[LAK on r2SCAN geometries] InGaZnO4 in the amorphous state, Zn atom (bonded to 4 O; 2.83 Å from the defect) at an O vacancy (charge +2; the missing O was bonded to 2 In and 1 Zn; nearest metals In at 2.0 Å, In at 2.1 Å, Zn at 2.8 Å, Zn at 3.5 Å and Ga at 3.6 Å) (remark: such values missed their lab check; a learned potential made the glass; includes a lasting rearrangement of the glass): C_Q(⁶⁷Zn) = 15.2 MHz
[r²SCAN] amorphous In-Zn oxide (In:Zn = 1:3), Zn atom (bonded to 4 O at 1.89 to 2.04 Å), defect-free, quenched sample 2 (remark: such values missed their lab check; a learned potential made the glass): C_Q(⁶⁷Zn) = -22.5 MHz, quadrupolar asymmetry parameter η_Q = 0.82
[HSE06 on r2SCAN geometries] amorphous InGaZnO_x (In/Ga/Zn molar ratio 5/1/6), Zn atom (bonded to 5 O at 1.95 to 2.47 Å), undefected host, quenched structure no. 1 (remark: such values missed their lab check; a learned potential made the glass; the sign means little, as η is near 1): C_Q(⁶⁷Zn) = -16.8 MHz